First-principles data

| crystal | space group | method | states at the Fermi level [per eV per atom] |
|---|---|---|---|
| Ni2MnSi | #225 | r2SCAN | 0.50 |
| CaRuIrSi2 | #119 | r2SCAN | 0.49 |
| Ag2Au6Zn | #136 | r2SCAN | 0.27 |
| Ni2RuSe4 | #2 | r2SCAN | 0.54 |
| Y2Sc4Al3N3 | #15 | r2SCAN | 0.21 |
| Ba8Au2P | #12 | r2SCAN | 0.69 |
| NbVSe4 | #10 | r2SCAN+rVV10 | 0.25 |
| La4RuSeS2 | #10 | r2SCAN+rVV10 | 0.69 |
| La3RuBr3 | #214 | r2SCAN+rVV10 | 0.60 |
| Y2Pt4InGe3 | #115 | r2SCAN | 0.53 |
| Rb2CuBr3Cl | Immm | r2SCAN+U+rVV10 | 0.14 |
| Zr2TiGa2 | #71 | r2SCAN | 0.62 |
| CaNi9Sn2 | #127 | r2SCAN | 0.68 |
| Ca2Fe2CP2 | #12 | r2SCAN | 0.23 |
| ScIr2Al | #123 | r2SCAN | 0.20 |
| La5SbSe4 | #71 | r2SCAN+rVV10 | 0.56 |